Calculated properties

At the PBEsol+U level, CoO6Pb2U [#225] (remark: doubtful) shows a density of electronic states g(E) within roughly 0.4 eV on either side of the Fermi level of 0.364 states/eV per atom and a spin polarization near the Fermi level of -99.52 %.
At the BEEF-vdW level, As2CoU [#129] shows a density of electronic states g(E) within roughly 0.4 eV on either side of the Fermi level of 1.381 states/eV per atom, a spin polarization near the Fermi level of 55.67 % and a largest atomic spin magnetic moment of 1.477 μ_B.
According to DFT (PBEsol), hexagonal-diamond germanium has a reflectance R at λ = 589 nm of 47.42 %, a refractive index at 589 nm of 5.027, an optical extinction coefficient at a wavelength of 589 nm of 1.385, a refractive index at 193 nm of 0.851, an optical extinction coefficient at a wavelength of 193 nm of 2.482 and a strong optical absorption onset E_onset at 10 μm⁻¹ of 1.522 eV. As measured, Ge (Fd-3m) has a refractive index of 4.2 (at 2100 nm).
According to r²SCAN+rVV10, a 2D form of Co2NbTe3 [#11] (2 ML) has a cleavage energy of 0.39 J/m².
According to hybrid DFT (HSE06), a neutral Mn interstitial in MnPd5As [P4/mmm] (28-atom cell, from the pure elements) (remark: doubtful: it includes the strain energy of another functional's geometry) has an E_f of -0.31 eV.
At the DFT (PBEsol) level, Ag3SiTe4 [I-42m] shows a density of electronic states g(E) within roughly 0.2 eV on either side of the Fermi level of 0.599 states/eV per atom, a shear modulus (VRH average) of 10.71 GPa, an aggregate Young's modulus Y (VRH) of 30.07 GPa, an elastic constant C11 of 58.77 GPa, an elastic constant C12 of 47.44 GPa and an elastic constant C13 of 47.90 GPa.
According to DFT (PBEsol), a neutral Pt vacancy defect in Fe2Ni4PdPt [#123] (relative to the pure elements, supercell of 32 atoms) has an E_f of 2.47 eV.
According to PET-MAD-S 1.6 (machine-learned potential), a neutral Ge vacancy (next to 2 C) in Ge3C2 [Imm2] (30-atom cell, Ge-rich) has an E_f of 1.09 eV.
At the DFT (r2SCAN) level, Mo2Pt2Ru2TaW [#65] shows a density of electronic states g(E) within roughly 0.4 eV on either side of the Fermi level of 0.617 states/eV per atom and a mixing energy relative to WMoRuPt and TaMoRuPt in the Pmmm structure of -3.106 meV/atom.
At the r²SCAN+SOC level, a neutral Sr vacancy defect in Pd6SrTi [#123] (relative to the pure elements, supercell of 32 atoms) (remark: doubtful: it includes the strain energy of another functional's geometry) shows an E_f of 3.07 eV.
According to hybrid DFT (HSE06), Ag substituting for Mg (next to 3 Mg, 3 Pd and 1 Zn) in Mg6Pd2Zn [P-3m1] (1 in 24) (remark: doubtful: the cell, or its vacuum, may be too small for this result) has a substitution energy of -0.04 eV.
According to SevenNet-l3i5 (machine-learned potential), substitutional Ba on the Nb site in pyrochlore calcium pyroniobate (1 out of 8) has a substitution energy of 6.75 eV.
At the DFT (r2SCAN) level, AlO3Si [#162] shows an elastic constant C44 of 63.67 GPa, a Hill-averaged Poisson ratio of 0.257, a v_L (polycrystal) of 9.650 km/s, a S-wave velocity of the polycrystalline material of 5.518 km/s and a Θ_D (elastic) of 827.2 K.
At the r²SCAN+rVV10 level, orthorhombic tungsten(IV) telluride shows a density of electronic states g(E) within roughly 0.4 eV on either side of the Fermi level of 0.222 states/eV per atom.
According to hybrid DFT (HSE06), CuN2P [#122] has a calculated widest gap in the density of states around E_F of 3.291 eV and a calculated E_LUMO − E_HOMO of 3.291 eV.
According to DFT (r2SCAN), a neutral N-on-Zn antisite in Mn6ZnGeN2 [P4/mmm] (40-atom cell, from the pure elements) (remark: doubtful: the cell's symmetry or starting geometry may have kept it from a lower structure) has an E_f of 4.08 eV.
At the vdW-DF2 level, a (110) slab of Al2BiSb [#122] (8.8 Å slab) (remark: doubtful: the result may owe much to the strain of another method's geometry) shows a calculated band gap of 0.84 eV.
According to HISS, a (001) slab of PdPt2Ta [#59] (14.5 Å slab) has a density of electronic states g(E) within roughly 0.2 eV on either side of the Fermi level of 0.319 states/eV per atom.
According to AM05, Zn substituting for Au (next to 3 Au and 4 In) in Au3In4Bi3 [P3m1] (1 in 9) (remark: doubtful: it includes the strain energy of another functional's geometry) has a substitution energy of 0.17 eV.
According to hybrid DFT (HSE06), a (110) slab of Mg2NbPd3 [#123] (4.1 Å slab) has a calculated band gap of 0.00 eV.
At the DFT-LDA level, CdSe (cadmium(II) selenide) [#5] shows a density of electronic states g(E) within roughly 0.4 eV on either side of the Fermi level of 0.056 states/eV per atom.
According to DFT (PBEsol), a (110) slab of CoHfMoTi [#216] (6.6 Å slab) has a work function φ of 4.46 eV.
According to hybrid DFT (HSE06), substitutional Li on the Ge site in WGe2 (tungsten digermanide) [#139] (1 out of 18) has a density of electronic states g(E) within roughly 0.4 eV on either side of the Fermi level of 0.261 states/eV per atom.
At the hybrid DFT (HSE06) level, Al3CuPt2 [#115] shows a density of electronic states g(E) within roughly 0.4 eV on either side of the Fermi level of 0.320 states/eV per atom.
According to PET-OMAD-S+D3(BJ) (machine-learned potential), K5RbBr6 [Cm] has a volume of 33.7 Å³ per atom.
According to hybrid DFT (HSE06), neutral interstitial C in Ag2Al6Ga [#12] (relative to the pure elements, supercell of 27 atoms) (remark: doubtful: it includes the strain energy of another functional's geometry) has an E_f of 1.48 eV.
At the DFT (r2SCAN) level, substitutional As on the Cu site in 3R-CuLaO2 (1 out of 8) shows a total spin moment per cell of 2 μ_B.
According to rVV10, Bi2Se2Te [#8] has a formation energy of -0.31 eV atom⁻¹. When Bi2Se2Te (R-3m) is measured, the formation enthalpy is -128 kJ/mol, or -0.265 eV/atom.
At the DFT (r2SCAN) level, a (100) slab of NbSnY [#129] (8.3 Å slab) shows a surface energy σ of 1.51 J/m².
At the PBEsol+DMFT level, CoTcCl6 [P-31m] shows a maximum dynamically screened moment of a d shell in the paramagnetic state of 2.833 μ_B and a maximum instantaneous local moment of a d shell of 2.972 μ_B.
At the DFT (PBEsol) level, a (101) slab of RhW [#123] (11.2 Å slab) shows a work function φ of 5.25 eV.
According to SevenNet-0 (machine-learned potential), a (0001) slab of S2Sc3 [#167] (8.8 Å slab) has a surface energy σ of 0.76 J/m².